{"formula": "CdPb2SnTe3S", "sg": "Pm, no. 6", "xc": "mTASK", "remark": "doubtful: the gap is so narrow that the bands may be inverted", "hole mass (harmonic mean over directions) [m_e]": 0.146}
{"formula": "C9H8ClNO3", "sg": "P-1, no. 2", "case": "under 3 GPa", "xc": "mBJ", "remark": "doubtful", "hole mass (harmonic mean over directions) [m_e]": 5.385}
{"formula": "ilmenite-type zinc metatitanate", "sg": "R-3, no. 148", "case": "+1% equibiaxial strain in (0001)", "xc": "r²SCAN", "remark": "doubtful", "hole mass (harmonic mean over directions) [m_e]": 1.484}
{"formula": "KScC2O6", "sg": "R-3, no. 148", "case": "same cell size and shape as KTlC2O6", "xc": "r²SCAN", "remark": "doubtful: two programs disagree under PBEsol", "hole mass (harmonic mean over directions) [m_e]": 3.401}
{"formula": "LaAuSeSO8", "sg": "P3m1, no. 156", "xc": "TM", "remark": "doubtful", "hole mass (harmonic mean over directions) [m_e]": 5.367}
{"formula": "germanium carbide (GeC)", "sg": "R3m, no. 160", "case": "same cell size and shape as SiC", "xc": "PBEsol", "hole mass (harmonic mean over directions) [m_e]": 0.519}
{"formula": "TiAsO4F", "sg": "C2/m", "xc": "r²SCAN", "remark": "doubtful", "hole mass (harmonic mean over directions) [m_e]": 2.019}
{"formula": "NaLiPb2Cl6", "sg": "R3, no. 146", "xc": "vdW-DF2", "hole mass (harmonic mean over directions) [m_e]": 2.894}
{"formula": "BrI", "sg": "Cmcm", "case": "-2% biaxial strain in the (001) plane", "xc": "r²SCAN+D3(BJ)", "remark": "doubtful", "hole mass (harmonic mean over directions) [m_e]": 1.370}
{"formula": "indium orthovanadate (InVO4)", "sg": "I41/a, no. 88", "case": "under +1.5% shear between [100] and [001]", "xc": "rMS-RPBEl", "remark": "doubtful", "hole mass (harmonic mean over directions) [m_e]": 1.854}
{"formula": "Cd3Mg4SSe6", "sg": "Cm, no. 8", "xc": "PBEsol", "remark": "doubtful", "hole mass (harmonic mean over directions) [m_e]": 0.402}
{"formula": "SnZr2S3Se3", "sg": "R3, no. 146", "xc": "r²SCAN+D3(BJ)", "hole mass (harmonic mean over directions) [m_e]": 0.369, "median energy of the optical transitions [eV]": 3.741}
{"formula": "Mg4Mo3WN8", "sg": "Imm2, no. 44", "xc": "r²SCAN", "hole mass (harmonic mean over directions) [m_e]": 0.410}
{"formula": "β-triberyllium dinitride", "case": "+3% equibiaxial strain in (0001)", "xc": "PBEsol", "hole mass (harmonic mean over directions) [m_e]": 0.777, "energy relative to the unstrained cell [meV/atom]": 19.68, "mean in-plane stress, positive in tension [GPa]": 14.99}
{"formula": "C52H46S4", "sg": "P-1, no. 2", "xc": "LDA", "remark": "doubtful", "hole mass (harmonic mean over directions) [m_e]": 5.517}
{"formula": "YGaCl6", "sg": "R-3", "case": "on the lattice of BiGaCl6", "xc": "PBEsol", "remark": "doubtful", "hole mass (harmonic mean over directions) [m_e]": 1.038}